DFT results

Within HSE06 at r2SCAN's lattice, a substitutional O atom (O_Si) in diamond cubic Si (space group No. 227) (charge +1, C2v symmetry, local vibrational mode: the 2nd highest of 2) is found to have a harmonic mode frequency ω (64-site supercell, Brillouin zone sampled at one point) of 559 1/cm. Within r2SCAN+rVV10, a loss peak (mostly the O-H stretch of weakly hydrogen-bonded OH bonded to Si; the lower in wavenumber of 2 such) in the infrared difference spectrum (after less before, reacting groups only, field normal to the surface, 20 cm-1 line width) of the step O-HfCl3* + N2H4 → O-HfCl2(NHNH2)* + HCl (earlier: HfCl4 binds at O-H and loses Cl as HCl) on SiO2(101) (α-cristobalite, 4.9 single silanols/nm²) (simulation cell of 1.6 nm²) (remark: such values missed their lab check in r2SCAN+rVV10; the product may have lower forms) is found to have a harmonic vibrational frequency of 3634 1/cm.